DFT results

At the DFT-r2SCAN level, Y2RhSi [Amm2] shows a net spin moment of 0.00 Bohr magnetons per atom.
According to DFT-r2SCAN, GaMgAgTe3 [Cm] has a ρ of 5.08 g cm⁻³, a formation energy with respect to competing phases of 29 meV per atom and a cohesive energy per atom of 2.92 eV atom⁻¹.
According to DFT-PBEsol, Ru7B3 [P63mc] has an intrinsic (phonon-limited) resistivity along the easy transport direction at 300 K of 106.60 uOhm cm, a resistivity anisotropy ρ_max/ρ_min of 1.47, a ρ_ph(77 K) from Ziman's resistivity formula of 19.06 uOhm cm, a phonon-limited (1/ρ)(dρ/dT) at T = 300 K of 0.376 % per K, a Drude transport lifetime τ_tr at T = 300 K of 4.8 fs and a plasma frequency (PBEsol) of 2.74 eV.
Measurements on Fe3Al (D03, Fm-3m) find an ordered moment of 1.46 μB (for Fe, Fe1 site). Measurements on Fe3Al (Fm-3m) find a saturation magnetisation of 1.1 T (293 K). At the DFT-r2SCAN level, Fe3Al (triiron aluminide) [I4/mmm] shows a maximum local magnetic moment of 2.64 μB, a magnetisation μ_0M of 1.78 T, a spin polarization ratio at the Fermi energy (absolute value) of 34 % and an energy advantage of parallel spin alignment over the best alternative arrangement of 150 meV per magnetic atom.
According to DFT-r2SCAN, VTaB4 [P6/mmm] has a bulk modulus B_0 of 277 GPa.
According to r2SCAN+U, FeCu4La4BaO13 [P4/m] has an ω_min over optical modes at Γ and cell-doubling modes (r2SCAN+U) of -482 cm^-1.
According to r2SCAN+rVV10, the (0001) surface of β-As2Te3 [R-3m] has an ionisation energy of 4.98 eV.
At the DFT-PBEsol level, L11 NiCu [R-3m] shows a volume per atom of 10.8 Å³/atom.
At the DFT-HSE06 level, Ba6YMnB6O18 [P-1] (temperature: 300) (remark: without scattering by spins) shows a largest principal value of the lattice thermal conductivity tensor at 300 K (HSE06, phonon BTE) of 2.09 W/(m·K), an average isotopically pure lattice thermal conductivity at 300 K (BTE, HSE06) of 1.89 W/(m·K), a phonon thermal conductivity along a at 300 K from the BTE with HSE06 force constants of 1.85 W/(m·K), a lattice thermal conductivity κ_b at 300 K from HSE06 BTE calculations of 1.84 W/(m·K) and a phonon thermal conductivity along c at 300 K from Boltzmann transport calculations with the HSE06 hybrid functional of 1.78 W/(m·K).
According to r2SCAN+rVV10, K2ThS3 [C2/m] has an a-axis lattice thermal conductivity at 300 K (r2SCAN, phonon BTE) of 2.67 W/(m·K), a phonon thermal conductivity along b at 300 K from r²SCAN Boltzmann transport calculations of 2.14 W/(m·K), a lattice thermal conductivity along [001] at 300 K obtained by solving the BTE with r2SCAN force constants of 1.68 W/(m·K), a r2SCAN BTE mean free path Λ_50 at 50% thermal conductivity accumulation at 300 K of 27.4 nm, an average lattice thermal conductivity κ_L at 300 K without isotope scattering (Boltzmann transport equation, r2SCAN) of 2.12 W/(m·K) and a four-phonon scattering rate of heat-carrying phonons normalized to their total rate at 300 K (Boltzmann equation, r2SCAN functional) of 9.0 %.
According to r2SCAN+rVV10, Ga4Se3S [P21/m] has an E_f of -0.69 eV atom⁻¹.
At the DFT-HSE06 level, InAl2N3 [Cmc21] shows a computed minimum vertical gap between the valence and conduction bands of 3.54 eV.
At the r2SCAN, with a whole hole level, alpha-zinc orthovanadate (element: O, hole: whole) shows an O K-edge energy at the first inflection point (full core hole) of 530.5 eV, a position of the lowest-energy peak in the oxygen K-edge X-ray absorption spectrum calculated with a full 1s core hole of 531.0 eV, a cross-section σ at the first oxygen K-edge NEXAFS peak with a full 1s hole of 0.815 Mb and a position of the oxygen K-edge absorption maximum in the full core-hole (FCH) approximation of 532.2 eV.
According to r2SCAN, at 300 K with vibrations, GaFe3Ge2 [P6/mmm] has an equilibrium volume at 300 K (r2SCAN + phonons) of 14.71 Å³/atom.
At the r2SCAN+rVV10 level, Cd3HgTe4 [P-43m] shows an a-axis lattice thermal conductivity at 300 K (r2SCAN, phonon BTE) of 1.24 W/(m·K), a phonon thermal conductivity along b at 300 K from r²SCAN Boltzmann transport calculations of 1.24 W/(m·K), a lattice thermal conductivity along [001] at 300 K obtained by solving the BTE with r2SCAN force constants of 1.24 W/(m·K), a r2SCAN BTE mean free path Λ_50 at 50% thermal conductivity accumulation at 300 K of 14.3 nm, an average lattice thermal conductivity κ_L at 300 K without isotope scattering (Boltzmann transport equation, r2SCAN) of 1.25 W/(m·K) and a four-phonon scattering rate of heat-carrying phonons normalized to their total rate at 300 K (Boltzmann equation, r2SCAN functional) of 37.4 %.
According to r2SCAN+rVV10, the (010) facet of HfRb2S4 [Pbca] has an ionisation energy of 4.53 eV.
At the r2SCAN+U+rVV10 level, Ni3Ca2O8 [C2/m] shows a shear modulus G of 60 GPa and an E-modulus of 160 GPa.
At the r2SCAN, with independent particles level, AlFePu [P-62m] shows a film extinction coefficient at 365 nm of 2.73 and a film RI at 365 nm of 2.32.
According to r2SCAN+U, MoHf2O6 [P-1] (remark: the magnetic order is undecided) has a net spin moment of 0.22 Bohr magnetons per atom.
According to DFT-PBEsol, clinopyroxene MgGeO3 [C2/c] (temperature: 300) has a c-axis lattice thermal conductivity at 300 K (BTE, PBEsol) of 14.61 W/(m·K).
At the DFT-HSE06 level, InMg2AgS4 [Pmn21] shows a volume per atom of 23.8 Å³/atom.
At the r2SCAN+rVV10 level, Sc4O [Cmce] shows a ρ of 3.39 g cm⁻³, a formation energy with respect to competing phases of 21 meV per atom, a cohesive energy per atom of 5.22 eV atom⁻¹ and a density of states at the Fermi level of 0.79 per eV per atom.
According to r2SCAN+rVV10, for the best-conducting or the mean polarisation, Zr8C4N3 [P4332] (remark: above a zero of ε1 at 2.29 eV that is too damped to count) has a lowest plasmon energy for the most conductive or the average polarisation of 16.49 eV.
At the strained cells' levels (r2SCAN, without spin-orbit coupling) level, Sr2GeO4 [P21/c] shows an electron DP constant of 3.9 eV.
At the r2SCAN+rVV10 level, Ga4PtMg [I4/mcm] shows a computed E_gap of 0.00 eV.
According to r2SCAN+rVV10, the (20-1) facet of In3SbS6 [P21/m] has a surface energy per unit area of 0.41 J/m^2.
According to DFT-HSE06, KNOF2 [Pnma] has a computed minimum vertical gap between the valence and conduction bands of 5.12 eV.
At the r2SCAN+rVV10 level, the (20-25) surface of Fe5Ir3 [R-3m] shows a surface energy per unit area of 2.74 J/m^2.
At the r2SCAN+rVV10 level, TaNaSiO5 [C2/c] shows an E_f of -3.00 eV atom⁻¹.
According to Boltzmann equation in r2SCAN+rVV10, ZnHg2Se3 [Imm2] (temperature: 300) (remark: without scattering by electrons) has a r2SCAN BTE lattice thermal conductivity at 300 K, averaged over x, y and z of 0.59 W/(m·K), a lowest principal lattice thermal conductivity at 300 K from the phonon Boltzmann equation with r2SCAN force constants of 0.43 W/(m·K) and a max-to-min anisotropy ratio of the phonon thermal conductivity at 300 K from r²SCAN BTE calculations of 2.02.
According to DFT-r2SCAN, PrNi2B2C [I4/mmm] has a bulk modulus B_0 of 180 GPa.
According to DFT-r2SCAN, the (101) surface of AgCuHgSiSe4 [I-4] has a surface energy per unit area of 0.30 J/m^2.